Within r2SCAN meta-GGA, a neutral Cr vacancy in Cr23C6 (Fm-3m) (site 4a at 0 0 0, Cr-rich) is found to have a ΔEf without atomic relaxation of 0.24 eV and a ΔM_net of -1.7 μ_B.
Within r2SCAN meta-GGA, the point defect Vac_Ba× in cubic barium stannate (Pm-3m) (Ba-rich) is found to have a ΔEf without atomic relaxation of 10.76 eV.
Within r2SCAN meta-GGA, the point defect Vac_Ba× in BaTa₄O₆ (P4/mmm) (Ba-rich) is found to have a ΔEf without atomic relaxation of 4.17 eV and a ΔM_net of 0.0 μ_B.
Within r2SCAN meta-GGA, the point defect Va_Ti× in TiV₈ (C2/m) (Ti-rich) is found to have a ΔEf without atomic relaxation of 3.11 eV and a ΔM_net of 0.0 μ_B.